oxidative attack of Br2 on the Si–Si bond of Si(SiH3)F2–SiH3 (a cluster representing silicon) in water, one-step oxidation, [etchant] = 1 M, 3 extra explicit H2O | LC-ωPBE-D3(BJ)/SMD//B3LYP-D4 (remark: this method missed its lab check; the change with temperature is unreliable) | log10 of the Eyring rate constant per bond (s⁻¹) at 80 °C and 1 M etchant: -0.6
the aqueous cleavage of the Si-H bond of SiHF2-H by F⁻, 3 further explicit waters, etchant at 1 mol/L, associative path | LC-ωPBE-D3(BJ)/SMD//B3LYP-D4 (remark: this method missed its lab check; the change with temperature is unreliable) | log10 of the Eyring rate constant per bond (s⁻¹) at 80 °C and 1 M etchant: -1.0
aqueous cleavage of the Si-C bond of Si(OH)3-CH2Cl (a cluster model of a low-k film, as made or after a plasma) by acid hydrolysis with H3O⁺, direct mechanism with no adduct intermediate, 3 additional explicit waters, etchant concentration 1 mol/L | LC-ωPBE-D3(BJ)/SMD//B3LYP-D4 (remark: this method missed its lab check; the change with temperature is unreliable; probably too high, as the hydronium must stay beside the bond) | log10 of the Eyring rate constant per bond (s⁻¹) at 80 °C and 1 M etchant: -18.6 | log10 of the Eyring rate constant per bond (s⁻¹) at 160 °C and 1 M etchant: -14.7
the aqueous cleavage of the In-As bond of InCl2(H2O)-AsH2 (a cluster model of InAs) by HCl, 3 further explicit waters, etchant at 1 mol/L, its parts already together, a path on which the metal first binds the new group | ωB97M-V/C-PCM//B3LYP-D4 (remark: this method missed its lab check; the change with temperature is unreliable; the metal has fewer neighbors than in many solids, so may react far more easily than its film; the metal may hold too few waters; ωB97M-V's barriers on metals are below measured ones) | decadic logarithm of the Eyring–Polanyi rate per bond in s⁻¹ at 80 °C with the pre-formed etchant complex at 1 mol dm⁻³: 4.5
wet-chemical Si-Si bond oxidation by aqueous peracetic acid in a Si(SiH3)(OH)F-SiH3 cluster representing silicon, stepwise oxidation mechanism, 3 additional explicit waters, etchant concentration 1 mol/L | LC-ωPBE-D3(BJ)/SMD//B3LYP-D4 (remark: this method missed its lab check; the change with temperature is unreliable) | log10 of the Eyring rate constant per bond (s⁻¹) at 80 °C and 1 M etchant: -0.2
Ge–N bond scission in Ge(OH)3-NH2 (oxidized Ge nitride surface cluster) by aqueous H2O2 with retention of the O–O bond, 3 added explicit waters, c(etchant) = 1 mol/L, along the associative path | PBE0-D3(BJ)/SMD//B3LYP-D4 (remark: this method missed its lab check; the change with temperature is unreliable) | log10 of the Eyring rate constant per bond (s⁻¹) at 80 °C and 1 M etchant: 5.2
Si–N bond cleavage in the silicon oxynitride cluster model Si(OSiH3)(NH2)2-NHSiH3 by OH⁻ in aqueous solution, 3 added explicit waters, c(etchant) = 1 mol/L, along the associative path | ωB97M-V/C-PCM//B3LYP-D4 (remark: this method missed its lab check; the change with temperature is unreliable; ωB97M-V's Si-N barriers are far below those from measured etch rates) | log10 of the Eyring rate constant per bond (s⁻¹) at 80 °C and 1 M etchant: 1.8
Ga-P hydrolysis step in acidic wet etching of GaP (modeled by the Ga(OH)2(H2O)-PH2 cluster) with aqueous H3O⁺, 2 additional explicit water molecules, 1 M etchant, hydrolysis | ωB97M-V/C-PCM//B3LYP-D4 (remark: this method missed its lab check; the change with temperature is unreliable; the metal has fewer neighbors than in many solids, so may react far more easily than its film; the metal may hold too few waters; ωB97M-V's barriers on metals are below measured ones) | log10 of the Eyring rate constant per bond (s⁻¹) at 80 °C and 1 M etchant: 2.1 | log10 of the Eyring rate constant per bond (s⁻¹) at 160 °C and 1 M etchant: 4.0